Formula & Symmetry & System & Method & Height above the unrelaxed step edge [Å] & Offset from the unrelaxed step edge towards the lower terrace [Å] & Shortest In-Cu distance [Å] \\
\hline
Cu & Fm-3m & In impurity on the (111) surface, unreconstructed vicinal (557), A-type steps, 12.4 Å terraces, In substituting for a surface-layer Cu atom at the step foot, one per 7.6 Å of step length & DFT (PBEsol) & -1.52 & 1.63 & 2.52 \\